Calculated properties

The reaction O-AlMe2* + H → O-AlMe* + CH4 (ligand's removal by a hydrogen atom; following O-H* + AlMe3 → O-AlMe2* + CH4; the grafted Al is bonded to one O and one OH of the surface) on α-cristobalite SiO2(101) with 4.9 single Si-OH groups per nm² (surface supercell of 1.63 nm²) was studied in transition-state theory on RPBE//r²SCAN+rVV10 (remark: not checked against measurements), where its log rate (base 10, s⁻¹ per free site) with the gas at 1 Torr as the initial state, at 100 °C equals -6.0, its log rate (base 10, s⁻¹ per free site) with the gas at 1 Torr as the initial state, at 200 °C equals -3.8, its log rate (base 10, s⁻¹ per free site) with the gas at 1 Torr as the initial state, at 300 °C equals -2.4 and its log rate (base 10, s⁻¹ per free site) with the gas at 1 Torr as the initial state, at 400 °C equals -1.4. The reaction GeH4(g) → GeH3* + H* (dissociative adsorption) at two neighbouring rebonded atoms at a step's foot (bare Si and bare Si) on clean, stepped (001) surface of silicon (2×1, SB steps, rebonded edge) (surface supercell of 4.73 nm²) was studied in transition-state theory on rev-vdW-DF2//r²SCAN+rVV10 (remark: r2SCAN+rVV10 missed its lab check on barriers; the steps were kept buckled, though a level form with spins is lower in some methods), where its log rate (base 10, s⁻¹ per free site) with the gas at 1 Torr as the initial state, at 400 °C equals 4.4, its log rate (base 10, s⁻¹ per free site) with the gas at 1 Torr as the initial state, at 600 °C equals 4.0, its log rate (base 10, s⁻¹ per free site) with the gas at 1 Torr as the initial state, at 800 °C equals 3.8 and its log rate (base 10, s⁻¹ per free site) with the gas at 1 Torr as the initial state, at 1000 °C equals 3.8.